Crystal	Space group	Case	Theory	Remark	Energy of formation [eV]
pyrite-type CdSe2	Pa-3	neutral O interstitial, 24-atom cell, Se-rich	PBEsol	-	-0.32
ordered InAs0.5Sb0.5	P-4m2	neutral indium-on-antimony antisite defect, 32-atom simulation cell, with respect to the elemental phases	WC	doubtful: it includes the strain energy of another functional's geometry	1.16
Zr3S2Se4	P-3m1	neutral selenium-on-sulfur antisite defect, 36-atom simulation cell, with respect to the elemental phases	LDA	doubtful: it includes the strain energy of another functional's geometry	0.50
MgCdSe2	R3m	neutral Cd-on-Mg antisite, 28-atom cell, from the pure elements	PBE+D3	doubtful: it includes the strain energy of another functional's geometry	1.31
MgSiP2O8	Amm2	neutral O interstitial, 24-atom cell, from the pure elements	SCAN	doubtful: it includes the strain energy of another functional's geometry	2.88
GeSb2Te4	-	neutral missing tellurium atom (next to 3 Ge and 3 Sb) in a sheet, 28-atom simulation cell, with respect to the elemental phases	PBE	-	1.46
Ga3PAsSb	P3m1	neutral phosphorus-on-gallium antisite defect (next to 1 P and 3 Sb), 24-atom simulation cell, with respect to the elemental phases	PBEsol+D3	doubtful: it includes the strain energy of another functional's geometry	1.62
Zn2SiO4 phase II	-	neutral missing oxygen atom, 28-atom simulation cell, with respect to the elemental phases	PBE	doubtful: it includes the strain energy of another functional's geometry	4.58